[PBEsol on r2SCAN+rVV10 geometries] O-site vacancy at the (010)-plane 180° domain wall in Pca2₁ orthorhombic HfO2, with the tetragonal pattern kept and the polar layers in register, at +1% biaxial strain across the polar axis, charge 0, defect at (0.25, 0.75, 0.25) of the non-polar parent's cell, 3-fold O site, one defect per 53 Å² of wall (remark: not checked against measurements): domain-wall binding energy of the defect (positive = bound) = 0.063 eV, absolute value of the defect energy difference between the two domains = 0.001 eV